Computed values

formula	space group	system	lab value	functional	remark	effective mass of electrons [mₑ]
zirconium tetrachloride	P2/c	-4.5% [010] uniaxial strain, lateral dimensions fixed	-	r2SCAN meta-GGA	-	2.76
HfSSe	R3m	+2% uniaxial strain along [1-100]	-	PBE+D3(BJ)	-	0.27
As3 Ga7 In1 P5	Cm	-	-	DFT (PBEsol)	-	0.05
Nb1 O8 Sc2 Ta1	Pnc2	-	-	DFT (PBEsol)	-	1.54
S1 Se1 Sn1	Cc	+0.8% axial strain in the [010] direction	-	DFT-LDA	-	0.26
Al2 As3 In1	Cm	at the lattice parameters of InAl2P3	-	DFT (PBEsol)	doubtful	0.31
ordered Sc0.25Al0.75N	P3m1	at the lattice parameters of GaAl3N4	-	DFT (PBE)	-	0.94
GeSi5N8	I-4	-	-	rev-vdW-DF2	-	0.74
Ge1 O6 Pb1 Zr2	P4/mmm	-	-	DFT (PBEsol)	doubtful	0.28
O9 Pb3 Sn1 Ti2	Pm	+0.8% axial strain in the [010] direction	-	DFT (PBE)	doubtful	1.43
ordered GeS0.5Te0.5	Cm	-	-	DFT (PBEsol)	-	0.16
thenardite-type silver sulfate	-	(100)-plane biaxial strain: -3%, cell clamped out of plane	-	DFT (PBEsol)	-	0.48
In2GeHfO7	Cm	+1.5% biaxial strain in the (001) plane	-	DFT (PBEsol)	-	0.36
BaCaZr2O6	Amm2	on the lattice of BaSrZr2O6	-	DFT-LDA	-	0.80
delafossite CuRhO2	R-3m	-	-	vdW-DF-cx	-	0.53
Ca2 O6 Sn1 Ti1	Pmm2	-	-	DFT (PBE)	doubtful	1.11
Al1 Ca2 Nb1 S6	R3	-	-	DFT (PBEsol)	doubtful	0.98
Sc2GaAlN4	Imm2	+1.5% uniaxial strain along [010], other dimensions held	-	DFT (PBEsol)	doubtful	0.27
B3 Ca4 O10 Sb1	Cm	-	-	PBE+D4	-	0.89
delafossite CuYO2	R-3m	-	-	DFT (PBE)	-	0.69
Cd1 Ge1 Mg1 O6 Sn1	R3	-	-	DFT (PBE)	-	0.23
cesium hexabromostannate	Fm-3m	-	-	rVV10	-	0.27
β-silicon nitride	-	(0001)-plane biaxial strain: +2%, cell clamped out of plane	Si3N4 (amorphous): electron mass 0.5 m_e (film, approximate value)	DFT (PBE)	doubtful	0.73
ordered WSe1.5S0.5	-	2D sheet	-	DFT (PBEsol)	doubtful	0.44
3C-silicon carbide	F-43m	-	electron mass 0.31 m_e (zincblende)	PW91	doubtful: the result may have an error that comes from the set-up or the analysis	0.30
Ga6 N5 P1	P-6m2	-	-	PBE+D3(BJ)	doubtful: the gap is so narrow that the bands may be inverted	0.14
ordered Mg0.75Zn0.25S	C2/m	-	-	LAK	-	0.37
Mg3 Pb2 S4 Se1	Imm2	-	-	DFT (PBE)	-	1.31
ordered Cs0.5Li1.5S	P-3m1	-	-	r2SCAN meta-GGA	-	0.44
Ga5 In1 S2 Se4	Cm	-	-	PBE+D3(BJ)	-	0.13
cubic perovskite barium zirconate	-	+0.75% axial strain in the [001] direction	-	mBJ	-	0.60
BST50	P4/mmm	-	-	DFT (PBE)	-	0.60